DFT results

r2SCAN ΔSCF on r2SCAN+rVV10 geometries run on α-cristobalite SiO2(101) with 4.9 single silanols per nm², N atom (in C4H12N2Sn; bonded to 2 C and Sn) of the adsorbed product of the step O-Sn(NMe2)3* + H → O-Sn(NMe2)2* + HNMe2 (earlier: Sn(NMe2)4 binds at O-H and loses NMe2 as HNMe2), coverage 0.61 per nm² (remark: its lab check passed, but had no case like this; the product may have lower forms; about the mean of a spin-split line) finished: core-level N 1s binding energy (from the vacuum level of the adsorbate-free surface, calibrated to one measured line) = 403.54 eV
HSE06 ΔSCF on r2SCAN+rVV10 geometries run on β-Si3N4(0001) termination carrying 6.0 NH2 + 6.0 NH per nm², surface N atom (bonded to 2 Si, and to Hf of the adsorbate; 1.5 Å below the adsorbate-free surface's top heavy atom) beside the adsorbed product of the step Hf-N-H* + AlCl3 → Hf-N-AlCl2* + HCl (earlier: HfCl4 binds at N-H and loses Cl as HCl, then NH3 replaces the grafted group's Cl with NH2, releasing HCl (three times)), θ = 0.67 nm⁻² (remark: its lab check passed, but had no case like this; the product may have lower forms) finished: core-level N 1s binding energy (from the vacuum level of the adsorbate-free surface, calibrated to one measured line) = 399.53 eV, core-level N 1s binding-energy shift (relative to the substrate's own line) = -0.91 eV
PBEsol ΔSCF on r2SCAN+rVV10 geometries run on clean NiAl(110) surface, N atom (bonded to 2 H and C, and to Al of the surface) of intact adsorbed MeNH2, θ = 1.08 nm⁻² (remark: its lab check passed, but had no case like this) finished: core-level N 1s binding energy (from the Fermi level, calibrated to one measured line) = 400.32 eV
PBEsol ΔSCF on r2SCAN+rVV10 geometries run on Ru(0001) with 1 ML of H in fcc sites, N atom (in C6H18N3Sn; bonded to 2 C and Sn; one of 2 alike) of reacted Sn(NMe2)4 (split into C6H18N3Sn (on Ru) and C2H7N (with H from the slab, with no bond to the surface)), θ = 0.99 nm⁻² (remark: its lab check passed, but had no case like this; other products may be lower; a charge-transfer final state, so the main line may lie higher) finished: core-level N 1s binding energy (from the Fermi level, calibrated to one measured line) = 397.57 eV
HSE06 ΔSCF on r2SCAN+rVV10 geometries run on surface-hydroxylated m-HfO2(-111) (2.3 OH_t and 2.3 OH_br per nm²), N atom (bonded to N and O) of intact adsorbed N2O, θ = 0.76 nm⁻² (remark: its lab check passed, but had no case like this; less sure, as electrons probably drifted into a level that the hole pulls down) finished: core-level N 1s binding energy (from the vacuum level of the adsorbate-free surface, calibrated to one measured line) = 411.42 eV